Calculated properties

Within optB88-vdW//rev-vdW-DF2, the reaction RuOF4(g) + (CH3)2NNH2(g) → Ru(s) + CF2O(g) + HCN(g) + 5/2 H2(g) + 1/2 N2(g) + 2 HF(g) (remark: this method missed its lab check, putting depositions too far uphill) is found to have an electronic energy of reaction of -1.19 eV, a reaction Gibbs energy at 200 °C with all gaseous species at partial pressures of 1 bar of -5.10 eV, a reaction Gibbs energy at 300 °C with all gaseous species at partial pressures of 1 bar of -5.77 eV and a reaction Gibbs energy at 400 °C with all gaseous species at partial pressures of 1 bar of -6.45 eV. Mo(s) formation from Mo(CH2CHCH2)4(g) and 12 H2O(g) with 12 CO(g) and 22 H2(g) as by-products was studied in r²SCAN+rVV10//rev-vdW-DF2 (remark: this method missed its lab check, putting depositions too far uphill), where its electronic energy of reaction equals 22.00 eV, its reaction Gibbs energy at 200 °C with all gaseous species at partial pressures of 1 bar equals 4.03 eV, its reaction Gibbs energy at 300 °C with all gaseous species at partial pressures of 1 bar equals 1.26 eV and its reaction Gibbs energy at 400 °C with all gaseous species at partial pressures of 1 bar equals -1.56 eV.